Calculated properties

LaPdAl11 in No. 2, neutral oxygen interstitial defect, pure-element reservoirs, 26-atom supercell
functional: hybrid DFT (HSE06)
remark: doubtful: it includes the strain energy of another functional's geometry
defect formation enthalpy ΔHf: -3.85 eV